First-principles data

Na2B4O7 in I4_1cd
functional: r²SCAN
enthalpy of formation: -2.53 eV per atom
lab value: Na2B4O7 (phase not stated): formation enthalpy -3291.1 kJ/mol (298 K)

WMoO6(102) in P2_1
functional: band alignment in G0W0 (on r2SCAN's bands)
quasiparticle ionisation energy (IE) from G_0W_0: 9.77 eV
electron affinity χ of the lowest-energy surface from G_0W_0: 6.49 eV

LaBi2O4I in P4/mmm, gap: HSE06, wavelength: 589, thickness: 500
functional: r2SCAN+D4
theoretical Kane parameter Ep for the transition across the lowest direct bandgap: 4.38 eV

Si: the Si(001) surface with 1 C, 1 O and 2 H added, and 1 Si removed, structure 50f672
functional: r²SCAN
energy change from the start: -5.05 eV

EuPd3 in Pm-3m
functional: GGA-PBEsol
f-electron excitation energy to the unoccupied bands in the Hubbard-I approximation: 6.0 eV

SrCa3O4 in C2/m
functional: DD-r2SCANH with spin-orbit coupling
theoretical VBM–CBM gap: 6.50 eV

double perovskite Cs2LiLuCl6
functional: r2SCAN+rVV10
volume: 27.4 Å³/atom

La3Mg4Ge4(001) in Immm
functional: r²SCAN
surface energy: 0.92 J m-2